formula & space group & system & method & formation energy [eV] \\
\hline
hexagonal AlCo$_5$ & P-62m, No. 189 & neutral Co vacancy (next to 2 Al and 10 Co), 36-atom host supercell, Al-rich regime & PET-OMat-S (machine-learned potential) & 1.41 \\